{"compound": "SiClI3 on the Si-terminated (111) surface of C54-phase TiSi2", "method": "optB88-vdW//rev-vdW-DF2", "remark": "the same calculation in rev-vdW-DF2 missed its lab check on binding energies", "harmonic free energy of adsorption at 10 Pa (200 °C) [eV]": 0.54, "harmonic free energy of adsorption at 10 Pa (300 °C) [eV]": 0.80, "harmonic free energy of adsorption at 10 Pa (400 °C) [eV]": 1.07}
{"compound": "HF adsorbate on Mo5Si3(110), Si-terminated", "method": "optB88-vdW//rev-vdW-DF2", "remark": "the same calculation in rev-vdW-DF2 missed its lab check on binding energies", "harmonic free energy of adsorption at 10 Pa (200 °C) [eV]": 0.69, "harmonic free energy of adsorption at 10 Pa (300 °C) [eV]": 0.87, "harmonic free energy of adsorption at 10 Pa (400 °C) [eV]": 1.05}
{"compound": "Ru(dmbd)(CO)3 adsorbed on Ru(10-15)", "system": "dmbd: 2,3-dimethylbutadiene", "method": "r²SCAN+rVV10//rev-vdW-DF2", "remark": "the same calculation in rev-vdW-DF2 missed its lab check on binding energies", "harmonic free energy of adsorption at 10 Pa (200 °C) [eV]": -3.15, "harmonic free energy of adsorption at 10 Pa (300 °C) [eV]": -2.80, "harmonic free energy of adsorption at 10 Pa (400 °C) [eV]": -2.46}
{"compound": "cyclo[CH(SiCl3)CHCHCHCH] adsorbed on Ni/Si-terminated NiSi(111)", "method": "r²SCAN+rVV10//rev-vdW-DF2", "remark": "the same calculation in rev-vdW-DF2 missed its lab check on binding energies", "harmonic free energy of adsorption at 10 Pa (200 °C) [eV]": -0.73, "harmonic free energy of adsorption at 10 Pa (300 °C) [eV]": -0.41, "harmonic free energy of adsorption at 10 Pa (400 °C) [eV]": -0.09}
{"compound": "AlH2[CH3C(NCH3)2] adsorbate on the (111) facet of Ni", "system": "Me-amd: N,N'-dimethylacetamidinate", "method": "optB88-vdW//rev-vdW-DF2", "remark": "the same calculation in rev-vdW-DF2 missed its lab check on binding energies; some starts fell apart, so it may be short-lived", "harmonic free energy of adsorption at 10 Pa (200 °C) [eV]": -0.54, "harmonic free energy of adsorption at 10 Pa (300 °C) [eV]": -0.22, "harmonic free energy of adsorption at 10 Pa (400 °C) [eV]": 0.09}
{"compound": "AlCp adsorbed on Al/Sc-terminated Al3Sc(111)", "method": "rev-vdW-DF2", "remark": "this method missed its lab check on binding energies", "harmonic free energy of adsorption at 10 Pa (200 °C) [eV]": -0.51, "harmonic free energy of adsorption at 10 Pa (300 °C) [eV]": -0.27, "harmonic free energy of adsorption at 10 Pa (400 °C) [eV]": -0.04}
{"compound": "CH3CCH adsorbed on the Mo/N-terminated (001) surface of β-Mo2N", "method": "RPBE//rev-vdW-DF2", "remark": "the same calculation in rev-vdW-DF2 missed its lab check on binding energies", "harmonic free energy of adsorption at 10 Pa (200 °C) [eV]": -0.32, "harmonic free energy of adsorption at 10 Pa (300 °C) [eV]": -0.04, "harmonic free energy of adsorption at 10 Pa (400 °C) [eV]": 0.24}
{"compound": "surface-bound SiCl2I2 on (10-11)-oriented hexagonal MoSi2 with silicon termination", "method": "optB88-vdW//rev-vdW-DF2", "remark": "the same calculation in rev-vdW-DF2 missed its lab check on binding energies", "harmonic free energy of adsorption at 10 Pa (200 °C) [eV]": 0.58, "harmonic free energy of adsorption at 10 Pa (300 °C) [eV]": 0.84, "harmonic free energy of adsorption at 10 Pa (400 °C) [eV]": 1.11}